{"formula": "Ba2CFe2Si2", "sg": "C2/m", "xc": "r²SCAN", "elastic constant C44 [GPa]": 20.8, "elastic constant C55 [GPa]": 28.6, "elastic constant C66 [GPa]": 32.0, "elastic constant C15 [GPa]": -10.4, "elastic constant C25 [GPa]": 5.2, "elastic constant C35 [GPa]": -9.3}
{"formula": "O12Ru4Sr3", "sg": "I4/mmm", "xc": "r²SCAN", "remark": "metallic, and in good metals electrons carry most of the heat", "ratio of bulk to shear moduli (K/G)": 1.84, "speed of longitudinal sound waves [km s⁻¹]": 7.03, "transverse sound velocity [km s⁻¹]": 3.94, "mean sound speed [km s⁻¹]": 4.39, "Debye temperature θ_D [K]": 565, "glass limit of κ_lat [W/(m·K)]": 1.6}